zinc-blende Ge₀.₅Si₀.₅ in F4̄3m, #216 (ordered structure model) was studied in PBEsol, where its nearest-neighbor Si–Ge distance (4 Ge atoms) equals 2.41 angstrom and its force constant k of the Si–Ge stretch (4 nearest Ge atoms) equals 7.2 eV/Å².

A Siᵢ center in Ge (charge-neutral) was studied in HSE06 (remark: from a small supercell, whose images affect the defect strongly), where its separation between silicon and its 5th closest neighboring germanium atom equals 2.99 angstrom, its spring constant along the line from silicon to the 5th closest germanium atom equals 0.9 eV/Å², its silicon–germanium separation for the 6th to 7th closest neighbouring germanium atoms equals 3.02 angstrom and its radial spring constant between silicon and the 6th to 7th closest germanium atoms equals 0.7 eV/Å².